Calculated properties

[harmonic transition-state theory on r²SCAN+rVV10//rev-vdW-DF2] CC(O)CHC(C)O* dissociation into CHC(C)O* and CCO* on Rh(211) (remark: the same calculation in rev-vdW-DF2 missed its lab check on barriers; the slab's lower magnetic state isn't used): log10(kf/s⁻¹) at 200 °C = -2.2, log10(kf/s⁻¹) at 300 °C = 0.8, log10(kf/s⁻¹) at 400 °C = 2.8, 300 °C reverse rate constant per site at unit coverages, log10(k/s⁻¹) = -0.1
[LAK on r²SCAN geometries] amorphous multicomponent oxide with In, Ga and Zn cations in a mole ratio of 2:1:1, O atom (bonded to 1 In, 1 Ga and 1 Zn; 2.93 Å from the defect) at interstitial H (charge -1; as H on metal; nearest metals In at 1.9 Å, In at 1.9 Å, In at 2.9 Å, Zn at 3.3 Å and Ga at 3.4 Å) (remark: such values missed their lab check; a learned potential made the glass; usually not the lowest form at this charge): oxygen-17 quadrupolar coupling C_Q = 4.57 MHz
[r²SCAN+rVV10] shorted FeCAP made of (111)-oriented Pca21 Hf0.5Zr0.5O2 and Ru(0001) electrodes, 6 cation planes thick, ordered alloy, hcp Ru strained to fit the film, abrupt single-domain model, polarization counted from cubic fluorite, with La in place of all the outermost cations and 1/2 O removed for each outermost cation at its top interface, polarized away from the top interface (remark: not checked against measurements): Pz(film center)/Pz(bulk) = 89 %
[HSE] Cl on O's site in amorphous In-Ga-Zn oxide (In:Ga:Zn = 2:1:2), at an O site originally bonded to Zn at 1.88 Å, Ga at 2.07 Å, In at 2.16 Å, In at 2.34 Å (remark: a learned potential made the glass; not checked against measurements; one site in one model): reaction energy ΔE for V_O (charge 0) + ½Cl2 → filled site (charge +1) with EF at the conduction band minimum (negative if favourable) = -1.69 eV, reaction energy ΔE for V_O (charge +2) + ½Cl2 → filled site (charge +1) with EF at the conduction band minimum (negative if favourable) = -1.01 eV
[r²SCAN+rVV10] RP-phase Ba4Sn3O10, I4/mmm phase, no external stress (remark: not checked against measurements): average Ba bond length = 2.876 Å, shortest Ba bond length = 2.638 Å, effective coordination number (ECN) of barium = 10.4, maximum displacement d_max of Ba from its ideal site = 0.04 Å, average Sn bond length = 2.065 Å, shortest Sn bond length = 2.059 Å
[ωB97M-V/SMD//B3LYP-D4] aqueous cleavage of the Si-O bond of Si(OH)3-OH by HF with HCl, 3 extra explicit H2O, [preassociated etchant] = 1 M, associative mechanism (remark: this method missed its lab check; the change with temperature is unreliable): effective activation Gibbs energy at 80 °C (maximum rise above the lowest preceding minimum, reactants included) = 66.5 kJ/mol, log10 of the pseudo-first-order Eyring rate constant per bond in s⁻¹ at 80 °C and 1 mol/L preassociated etchant = 3.0
[r²SCAN+rVV10] tetragonal (P42/nmc) phase of HfO2 doped with La on 18.8% of cation sites, with 4.69% of the O sites vacant for charge compensation, zero stress, one Hf26La6O61 special quasirandom structure (SQS) (remark: not checked against measurements; the tetragonal cell is distorted, and is tetragonal only on average): shortest pseudocubic lattice parameter = 5.162 Å, intermediate pseudocubic lattice constant = 5.179 Å, maximum pseudocubic lattice parameter = 5.228 Å
[unimolecular rate theory on ωB97M(2)//PBE0-D3(BJ)] gaseous HMe-amd, 10 Pa in 100 Pa of N2, HMe-amd: N,N'-dimethylacetamidine (remark: the same calculation in ωB97M-V missed its lab check on main-group rates; faster routes may be missing): log10 of the upper limit to the total single-step unimolecular decomposition rate in s⁻¹ at 100 °C = -26.9, log10 of the upper limit to the total single-step unimolecular decomposition rate in s⁻¹ at 200 °C = -17.2, log10 of the upper limit to the total single-step unimolecular decomposition rate in s⁻¹ at 300 °C = -10.8, log10 of the upper limit to the total single-step unimolecular decomposition rate in s⁻¹ at 400 °C = -6.3, T(k_tot,upper = 0.01 s⁻¹) for one-step unimolecular decomposition = 540 °C
[HSE06 ΔSCF on r²SCAN geometries] monoclinic HfO2 (space group P21/c), Pd substitutional on Hf (Pd_Hf), charge 0, atom: O with 1 Pd at 1.96 Å and 2 Hf at 2.07 to 2.10 Å, 2.0 Å from the defect (remark: such values missed their lab check): O 1s core-level shift relative to the same site in the perfect crystal = 0.53 eV, O 1s core-level shift with respect to the site-averaged pristine bulk value = 0.27 eV
[rev-vdW-DF2 on r²SCAN+rVV10 geometries] one Au atom on free-standing pristine monolayer 1H-WSe2, at 6% biaxial tension (remark: not checked against measurements): through-sheet diffusion barrier from where the atom lands = 1.46 eV
[HSE06 on r²SCAN geometries] a-InGaZnO4 cooled at a rate of 3 × 10¹² K/s, O atom (bonded to 1 In, 1 Ga and 1 Zn at 1.89 to 2.07 Å), pristine, quenched model 5 (remark: such values missed their lab check; a learned potential made the glass): oxygen-17 quadrupolar coupling C_Q = 4.76 MHz
[rev-vdW-DF2//r²SCAN+rVV10] amorphous SiO2 with 4.1 OH per nm², reaction O-H* + Ru(tmm)(CO)3 → O-Ru(CO)3(tmm·H)* (Ru(tmm)(CO)3 = tricarbonyl(trimethylenemethane)ruthenium) at a full inhibitor layer of pivalic acid (bound by tBuCOOH + OH* → C5H9O2* + H2O; 2.8 per nm²), 1.45 nm² cell (remark: not checked against measurements; one patch of a glass that a learned potential made; the slab has a lower form): ETS relative to the separated reactants = 1.79 eV, energy barrier with respect to the adsorbed state = 2.34 eV, ΔETS = ETS(with inhibitor) − ETS(without inhibitor), best site on each surface = 1.55 eV, reaction energy to the adsorbed products, relative to the separated reactants = 0.64 eV